When the (10$\bar{1}$0) facet of Ti$_2$CN [R$\bar{3}$m] (5.2 Å slab) is calculated with DFT-PBEsol, the surface energy is 3.9 J/m2.

When the (1 0 0) facet of AuTlSe$_2$ [I$\bar{4}$m2] (9.1 Å slab) is calculated with DFT (LDA) (remark: doubtful: it includes the strain energy of another functional's geometry), the surface energy is 0.2 J/m2.

We ran DFT-PBE on the (100) surface of TaNi3 [Pmmn] (10.6 Å film) and found that its surface energy is 2.2 J/m2.

We ran DFT-PBEsol on the (0 1 0) facet of MnFe$_3$ [Cmmm] (3.9 Å slab) (remark: doubtful) and found that its surface energy is 2.8 J/m2.

We ran PET-MAD-S 1.6 (machine-learned potential) on the (1 0 0) facet of TiMoSi$_2$ [Pmn2$_1$] (3.9 Å slab) and found that its surface energy is 2.0 J/m2.

When the (0 1 0) facet of tantalum(V) oxide [Pmmn] (6.6 Å slab) is calculated with DFT-PBE, the surface energy is 0.6 J/m2.

We ran DFT (r2SCAN) on the (11-20) surface of AlBN2 [P3m1] (7.1 Å film) (remark: doubtful: it includes the strain energy of another functional's geometry) and found that its surface energy is 1.2 J/m2.

When the (001) surface of MgO [Fm-3m] (10.5 Å film) is calculated with DFT-PBE (remark: doubtful: it includes the strain energy of another functional's geometry), the surface energy is 0.8 J/m2. Experimentally, the (001) surface of MgO (Fm-3m) has a surface energy of 1.2 J/m² ((001) face, extrapolated to 0 K, cleavage or contact angle).